Simulation summary

When water attack on cluster-modeled SiO<sub>2</sub> (Si(OH)<sub>2</sub>F-OSi(OH)<sub>3</sub>) with Si-O bond rupture in aqueous solution (in neat water with 3 additional explicit waters, associative route) is calculated with LC-ωPBE-D3(BJ)/SMD//B3LYP-D4 (remark: this method missed its lab check), the Gibbs free energy of the reactant complex relative to the separated reactants at 25 °C is 3.8 kJ mol⁻¹, the Gibbs energy of activation Δ‡G for TS1 measured from the isolated reactants (formation of the Si-O bond, 25 °C) is 37.5 kJ mol⁻¹, the ΔG(INT1, adduct) at 25 °C relative to separated reactants is 28.8 kJ mol⁻¹, the ΔG of the second intermediate vs. separated reactants (adduct, 25 °C) is 48.1 kJ mol⁻¹, the Gibbs free energy change for forming the third intermediate (adduct) from the isolated reactants at 25 °C is 48.9 kJ mol⁻¹ and the free energy of the Si–O bond-breaking transition state TS4 relative to the isolated reactants at 25 °C is 53.0 kJ mol⁻¹.

We ran CCSD(T)//PBE0-D3(BJ) on the gas-phase reaction MoF3Cl2 → MoF2Cl2 + F and found that its bond dissociation energy at 298 K (as an enthalpy) is 352.9 kJ mol⁻¹.

When a surface Mo atom (bonded to O and 10 Mo, and to In of the adsorbate; 1.1 Å below the adsorbate-free surface's top heavy atom) beside reacted InMe3 (split into CH3In (on Mo) and 2 × CH3 (on Mo)) on Mo(110)-(2×1) with 0.5 ML of O in threefold hollow sites (adsorption density 0.89 nm⁻²) is calculated with PBEsol ΔSCF on r2SCAN+rVV10 geometries (remark: its lab check passed, but had no case like this; other products may be lower), the molybdenum 3d5/2 electron binding energy below the Fermi level after calibration against a single experimental peak is 228.00 eV and the molybdenum 3d5/2 core-electron binding energy shift (ΔCEBE) from the same level in the substrate is 0.10 eV.

We ran r2SCAN+rVV10 on H2S adsorbed on AlN(0001), with OH on three in four of the top Al atoms and H2O on the rest (coverage 1.00 per nm², intact) (remark: the slab has an unscreened polarization field; the surface is metastable, as it has a lower form) and found that its net atoms-in-molecules (Bader) charge on the adsorbate is 0.01 e and its adsorption-induced vacuum level shift is 0.13 eV.

When C<sub>2</sub>H<sub>4</sub>/H:4H-SiC(0001), with each top-layer Si bonded to a single H (associative (non-dissociative) adsorption at 1.02 nm⁻²) is calculated with r2SCAN+rVV10 (remark: not checked against measurements), the adsorption energy, negative when adsorption is favourable is -0.14 eV.

When tetragonal WSi<sub>2</sub> in I4/mmm (C11b crystal, stretched in the [001] direction, cell otherwise free to relax) is calculated with r²SCAN (remark: past the first instability in r2SCAN), the smallest tungsten–silicon separation at maximum stress between atoms that were neighbours at zero strain is 2.63 Å, the maximum W–Si bond length at peak stress (bonds as defined in the unstrained crystal) is 3.17 Å, the smallest silicon–silicon separation at maximum stress between atoms that were neighbours at zero strain is 2.82 Å and the d<sub>max</sub>(Si–Si) at peak stress over the neighbour pairs of the undeformed lattice is 2.83 Å.

When the gas-phase reaction WOCl4(OMe2) → WOCl4 + Me2O is calculated with a collision-limit estimate on ωB97M(2)//PBE0-D3(BJ) (remark: not checked against measurements), the log10 of an upper bound on the high-pressure rate constant in s⁻¹ at 200 °C is 9.7, the log10 of an upper bound on the high-pressure rate constant in s⁻¹ at 300 °C is 11.1 and the log10 of an upper bound on the high-pressure rate constant in s⁻¹ at 400 °C is 12.1.

We ran HSE06 on r2SCAN+rVV10 geometries on ZrO<sub>2</sub> in the polar orthorhombic Pca2_1 structure doped with Sn at 6.25% of cation sites and containing uncompensated O vacancies at 1.56% of O sites (stress-free, one SQS (Zr<sub>30</sub>Sn<sub>2</sub>O<sub>63</sub>), homogeneous switching, polar layers become spacers and spacers become polar) (remark: not checked against measurements) and found that its ferroelectric switching energy barrier is 42.3 meV per formula unit.

We ran r²SCAN on P at the Cu(111)/Ta<sub>2</sub>N(0001) coincidence interface (trigonal Ta<sub>2</sub>N, Ta-terminated) (areal solute density 1/0.72 nm⁻², commensurate 13:9 surface cells, θ = 13.9°, ε(Ta<sub>2</sub>N) = -1.2%, -1.2%) (remark: this method missed its lab check; an idealized interface, with no sites tried inside the Ta2N; the conductor would break within itself first) and found that its Rice-Wang strengthening energy per solute atom (positive = strengthening, negative = embrittling), solute remaining on the Cu surface is -0.08 eV and its change in the Griffith work of interfacial separation due to the solute (solute on the Cu fracture surface) is -0.02 J m-2.

We ran rev-vdW-DF2 on CHC(ads) on θ-CuAl<sub>2</sub>(001) (Al-term., 13.7 O/nm² preadsorbed) (lateral cell area: 1.46 nm²) (remark: the surface itself rearranges; the layer rearranges into a lower form than its reference; the layer has a lower arrangement that the search missed; may include a further rebuilding of the surface) and found that its shortest C-Al distance (adsorbate C, surface Al) is 2.02 Å, its d_C–C of the adsorbed species is 1.23 Å and its d(C–H) in the adsorbate is 1.08 Å.

When the reaction 3 Mo(C6H6)2(g) + 6 SiH2Cl2(g) → Mo3Si(s) + 6 C6H6(g) + SiCl4(g) + 4 SiCl2(g) + 6 H2(g) is calculated with r2SCAN+rVV10//rev-vdW-DF2 (remark: this method missed its lab check, putting depositions too far uphill), the electronic energy of reaction is 1.01 eV, the free energy change of the reaction at 200 °C, 1 bar of each gas is -4.62 eV, the free energy change of the reaction at 300 °C, 1 bar of each gas is -5.70 eV and the free energy change of the reaction at 400 °C, 1 bar of each gas is -6.79 eV.

When rutile TiO2 with 1 Si for Ti in 8 formula units ((101) film clamped to the lattice of MoO2, space group P1, the ideal rutile cell's axes, single domain at 0 K and fixed strain) is calculated with r2SCAN+rVV10 with PBEsol's Born charges and ε∞ (remark: this method missed its lab check; the cell is polar, so this may be a frozen ferroelectric's response; r2SCAN+rVV10 missed a lab check of how strain shifts anatase's soft mode; undoped rutile TiO2 comes out much too soft), the out-of-plane induced polarization at 1 MV/cm (softer sense) is 5.06 μC/cm2 and the stored energy density U (E = 1 MV/cm, out of plane, softer polarity) is 2.54 J/cm³.

We ran transition-state theory on r2SCAN+rVV10 on one He atom on free-standing graphene with a divacancy whose 4 rim atoms are replaced by O (remark: not checked against measurements; rough, by a factor of ten or more; no tunnelling) and found that its log10(rate/s⁻¹) for single-pore barrier crossing from the gas (p = 1 bar, T = 25 °C) is -16.2, its common logarithm of the kinetic prefactor in s⁻¹ for transmission through one opening from gas at 1 bar and 25 °C is 5.7, its log10(rate/s⁻¹) for single-pore barrier crossing from the gas (p = 1 bar, T = 400 °C) is -3.5 and its common logarithm of the kinetic prefactor in s⁻¹ for transmission through one opening from gas at 1 bar and 400 °C is 6.2.

When an iron atom occupying a silicon lattice site in orthorhombic Si<sub>2</sub>N<sub>2</sub>O in Cmc2<sub>1</sub> (ground-state structure at each charge state q) is calculated with HSE06 (remark: the supercell may bias an open shell's anisotropy; not checked against measurements), the (-1/-2) charge transition level above the VBM at -1.5% hydrostatic volume change is 4.696 eV, the (-1/-2) charge transition level above the VBM at +1.5% hydrostatic volume change is 4.590 eV, the thermodynamic transition level ε(-1/-2) relative to the valence band maximum under -2% biaxial strain in the (001) plane is 4.785 eV, the thermodynamic transition level ε(-1/-2) relative to the valence band maximum under +2% biaxial strain in the (001) plane is 4.504 eV, the ε(-1/-2) − E<sub>VBM</sub> under [100] uniaxial stress at -1% strain is 4.687 eV and the ε(-1/-2) − E<sub>VBM</sub> under [100] uniaxial stress at +1% strain is 4.592 eV.

When a sodium atom occupying a gallium lattice site in alpha-Ga<sub>2</sub>O<sub>3</sub> in R-3c (defects of charge -2, no scattering by free electrons or holes, mean over crystal directions) is calculated with PBEsol (partly with r2SCAN force constants) + T-matrix and Boltzmann transport (remark: the same calculation in r2SCAN missed its lab check on dopants that give free carriers; the defect's scattering is probably a little low), the lattice thermal conductivity (LTC) with 1 × 10^17 defects/cm^3 at T = 300 K is 15.3 W m-1 K-1, the k<sub>L</sub> (300 K, defect conc. 1e18 cm⁻³) is 15.2 W m-1 K-1, the k<sub>L</sub> (300 K, defect conc. 1e19 cm⁻³) is 15.1 W m-1 K-1, the lattice thermal conductivity at 300 K for a defect concentration of 1 × 10²⁰ cm⁻³ is 14.2 W m-1 K-1 and the phononic thermal conductivity at 300 K with 1 × 10²¹ defects per cubic centimetre is 9.99 W m-1 K-1.

When the gas-phase reaction Al(MeCp)Cl2 → AlHCl2 + cyclo[C(CH2)CHCHCHCH] is calculated with RPBE//PBE0-D3(BJ) (remark: not checked against measurements), the molar enthalpy of reaction at 298 K is 147.8 kJ mol⁻¹.

When the OH⁻ + GaCl fragmentation channel in DEA to gaseous GaCl(OH) is calculated with r2SCAN-D4//ωB97X-D3(BJ) (remark: not checked against measurements), the 0 K thermochemical limit for the reaction is 0.57 eV.

When the gas-phase ion-pair formation e⁻ + MgCl(OtBu) → Mg(OtBu)⁺ (rearranged) + Cl⁻ + e⁻ is calculated with B2GP-PLYP-D3(BJ)//ωB97X-D3(BJ) (remark: not checked against measurements), the 0 K thermochemical limit for the reaction is 8.34 eV.

We ran ωB97X-D3(BJ) on gaseous TaH2Cl2 (name: dichlorodihydridotantalum) and found that its Ta partial atomic charge (Hirshfeld) is 0.51 e, its Hirshfeld net atomic charge on each hydrogen is -0.13 e, its Hirshfeld net atomic charge on each chlorine is -0.13 e, its net Hirshfeld spin population at the Ta site is 0.90, its Hirshfeld atomic spin population of each H is 0.03 and its Hirshfeld atomic spin population of each Cl is 0.02.

We ran scalar-relativistic r2SCAN on an isolated neutral Cd–Pt atom pair (lab energies for Cd on stationary Pt, classical scattering off the repulsive wall of the lowest electronic state found) (remark: not checked against measurements) and found that its nuclear stopping cross section at 158 eV is 406 eV Å², its nuclear stopping cross section at 473 eV is 800 eV Å², its nuclear stopping cross section at 1576 eV is 1540 eV Å² and its nuclear stopping cross section at 4729 eV is 2620 eV Å².

When O at an interstitial site in low-density amorphous InGaZnO<sub>4</sub>, ρ = 4.75 g cm⁻³ (at a site where it rests at charge 0 as a peroxide ion, with O bonded to Zn at 1.96 Å, Ga at 2.13 Å, and O bonded to Zn at 2.02 Å, In at 2.16 Å, Fermi level at the conduction band minimum, against ½O2) is calculated with HSE06 (relaxed in HSE06) (remark: a learned potential made the glass; not checked against measurements, and a related check on crystals missed; one site in one model), the energy of formation for charge state 0 is 0.87 eV, the energy of formation for charge state -1 is -0.21 eV and the energy of formation for charge state -2 is -1.07 eV.

We ran rev-vdW-DF2//r2SCAN+rVV10 on (cyclopentadienyl)tris(dimethylamido)hafnium adsorbed on a full inhibitor layer of butanal (bound by butanal → C4H7O* + ½ H2; 3.8 per nm²), less one molecule per cell, on clean (0001) facet of Ru (slab cell with a surface area of 1.57 nm²) (remark: not checked against measurements; the inhibitors move aside, over an unknown barrier) and found that its molecular E<sub>ads</sub>, negative for exothermic adsorption is -0.74 eV.

When one W atom replacing one Si atom 4.4 Å under the Si-terminated (112) face of MoSi<sub>2</sub> in its tetragonal form is calculated with RPBE on rescaled rev-vdW-DF2 geometries (remark: the same calculation in rev-vdW-DF2 missed its lab check on pure metals), the E<sub>sub</sub> (W replacing Si, solid W and Si as references) is 2.43 eV.

We ran LAK on r2SCAN geometries on an H atom (neighbours Zn at 1.65 Å (which has 3 O), Zn at 1.65 Å (3 O); nearest O at 2.65 and 3.00 Å) at an O vacancy holding one H (charge -1; as H on metal; the missing O was bonded to 1 Ga and 2 Zn; nearest metals Zn at 2.0 Å, Zn at 2.0 Å, Ga at 2.1 Å, In at 2.6 Å and Ga at 3.3 Å) in amorphous In-Ga-Zn oxide (In:Ga:Zn = 5:1:3) (remark: such values missed their lab check, which had only other elements; a learned potential made the glass; metals trap two of the electrons, and in HSE06 such forms are almost never as stable as charge +1) and found that its electric quadrupole coupling constant C_Q of the ²H nucleus is 0.088 MHz and its asymmetry parameter η of the electric field gradient tensor is 0.13.